r²SCAN run on Ag2Au2Ga3 [C2/m, monoclinic] finished: interband ε2 (0.5 eV) = 69, interband ε2 (0.75 eV) = 56, interband ε2 (1 eV) = 51, interband ε2 (1.25 eV) = 45, interband ε2 (1.5 eV) = 34, interband ε2 (2 eV) = 22
r²SCAN run on NaAgRhCl6 [P-31c, trigonal] finished: site moments (Ag) = 0.13 μB, site moments (Rh) = 0.40 μB, site moments (Cl) = 0.06 μB
r²SCAN+rVV10 run on C6H4O2N2 [P-1] finished: elastic constant (C45) = 0.9 GPa, elastic constant (C46) = 0.2 GPa, elastic constant (C56) = 4.8 GPa
r²SCAN run on CuPtO2 [Pmna] finished: elastic constant (C11) = 370 GPa, elastic constant (C12) = 158 GPa, elastic constant (C13) = 164 GPa, elastic constant (C22) = 201 GPa, elastic constant (C23) = 150 GPa, elastic constant (C33) = 201 GPa
r²SCAN+rVV10 run on RbNb2PSe10 [Pc, monoclinic] finished: distance to the next valence band = 0.00 eV
r²SCAN shifted to the HSE06 gap run on SrPdIrO6 [P-31c, trigonal] finished: calculated onset above band gap = 0.14 eV, onset of direct absorption at 10 per μm = 2.37 eV, direct absorption at 589 nm = 4.0 per μm, efficiency of an ideal solar cell 0.5 μm thick by direct absorption = 20.5 %
r²SCAN run on Ca5Cu3 [I4/mcm] finished: elastic constant (C11) = 53.4 GPa, elastic constant (C12) = 20.3 GPa, elastic constant (C13) = 25.5 GPa, elastic constant (C33) = 45.3 GPa, elastic constant (C44) = 15.4 GPa, elastic constant (C66) = 16.4 GPa
r²SCAN run on Hf4MoIn3 [P4/mmm] finished: unscreened plasma energy of free electrons = 3.44 eV, least unscreened plasma energy over polarisations = 1.44 eV, lowest plasmon = 13.96 eV, sunlight absorbed by an opaque piece = 44 %, daylight through a 10 nm film = 20 %, width of hyperbolic range = 0.00 eV
r²SCAN+rVV10 run on Ba5GeBi2 [Pnma, orthorhombic] finished: volume = 42 Å³ per atom
r²SCAN run on La2Ir5Ga4 [Fmmm, orthorhombic] finished: mean Bader charge (La) = 1.68 e, mean Bader charge (Ir) = -1.03 e, mean Bader charge (Ga) = 0.45 e
r²SCAN run on Na2MnTiS4 [P2/m, monoclinic] finished: resistivity times mean free path along worst axis = 434 ×10⁻¹⁶ Ω m², spin polarisation of current = 100 %
r²SCAN run on Ba2Pt3AgGa4 [P-4m2] finished: width of hyperbolic range = 0.00 eV, mean interband ε2 from 800 to 2500 nm = 39
r²SCAN run on K2PtF6 [P-3m1] finished: mean electron mass = 4.10 electron masses
r²SCAN run on MoNi9Ga2 [P4/mmm, tetragonal] finished: reflectance (450 nm) = 63 %, reflectance (550 nm) = 65 %, reflectance (633 nm) = 66 %, reflectance (650 nm) = 67 %
r²SCAN run on Sr2Au4In3Bi [P-4m2, tetragonal] finished: reflectance (450 nm) = 49 %, reflectance (550 nm) = 61 %, reflectance (633 nm) = 65 %, reflectance (650 nm) = 65 %
r²SCAN run on SrAgZn [Imm2, orthorhombic] finished: states at the Fermi level = 0.54 per eV per atom
r²SCAN shifted to the HSE06 gap run on MgIn2TiO6 [R3] finished: refractive index at 589 nm (across c) = 2.15, refractive index at 589 nm (along c) = 2.07
r²SCAN+rVV10 run on PtAuBi2 [P-3m1, trigonal] finished: bulk modulus = 100 GPa
r²SCAN+U run on Ba8Fe8O21 [P1] finished: elastic constant (C24) = 16.9 GPa, elastic constant (C25) = -0.3 GPa, elastic constant (C26) = 5.5 GPa, elastic constant (C34) = 2.3 GPa, elastic constant (C35) = -5.4 GPa, elastic constant (C36) = -2.6 GPa
r²SCAN run on SrY3Ag4 [P4/mmm, tetragonal] finished: interband ε2 (0.5 eV) = 53, interband ε2 (0.75 eV) = 44, interband ε2 (1 eV) = 19, interband ε2 (1.25 eV) = 9.6, interband ε2 (1.5 eV) = 5.4, interband ε2 (2 eV) = 5.1
r²SCAN run on Cu6ZnGe [P-6m2, hexagonal] finished: colour CIELAB (L*) = 85, colour CIELAB (a*) = 7, colour CIELAB (b*) = 5, colour CIELAB (C*) = 9
r²SCAN run on HfPt2Zn [Pmmn, orthorhombic] finished: plasma frequency = 4.82 eV, rms Fermi velocity = 6.86 ×10⁵ m/s, resistivity times mean free path = 15.3 ×10⁻¹⁶ Ω m², lowest plasma frequency = 3.73 eV, highest plasma frequency = 5.85 eV, resistivity times mean free path along best axis = 10.7 ×10⁻¹⁶ Ω m²
r²SCAN run on Y3ScRu8 [R3m] finished: calculated band gap = 0.0 eV
r²SCAN run on Y6C3Se2 [C2/m, monoclinic] (remark: metallic, and in good metals electrons carry most of the heat) finished: bulk over shear modulus = 1.49, longitudinal sound speed = 5.66 km/s, transverse sound speed = 3.37 km/s, mean sound speed = 3.73 km/s, Debye temperature = 400 K, minimum lattice thermal conductivity = 0.89 W/(m K)
r²SCAN run on MgIr2Al2 [P4/mbm, tetragonal] finished: states at the Fermi level = 0.24 per eV per atom
r²SCAN run on GdAg2InO4 [P-3m1] finished: electron mass (in the ab plane) = 0.36 m_e, electron mass (along c) = 0.56 m_e
r²SCAN run on YbPd [Pm-3m, cubic] finished: density = 11.1 g/cm³
r²SCAN run on Ni5Zn6 [Immm, orthorhombic] finished: interband ε2 (3 eV) = 7.5, interband ε2 (5 eV) = 6.6
r²SCAN+rVV10 run on Na4Ba3P4 [Immm, orthorhombic] finished: energy of formation = -0.9 eV per atom
r²SCAN+U run on Ba5Mn3O12Cl [P63/m] finished: electrons per atom (filled shells, O 2p) = 5.0, band centre from the valence band top (filled shells, O 2p) = -2.87 eV
r²SCAN+rVV10 run on CsCaPSe4 [P21/m] finished: nearest neighbours (P–Se) = 2.20 Å, nearest neighbours (Ca–Se) = 2.95 Å, nearest neighbours (Cs–Se) = 3.53 Å
r²SCAN+rVV10 shifted to the HSE06 gap run on C22H30N12NiO8 [P-1] finished: onset of direct absorption at 1 per μm = 4.74 eV, calculated onset above band gap = 0.61 eV, onset of direct absorption at 10 per μm = 4.79 eV, direct absorption at 589 nm = 0.00 per μm, efficiency of an ideal solar cell 0.5 μm thick by direct absorption = 0.0 %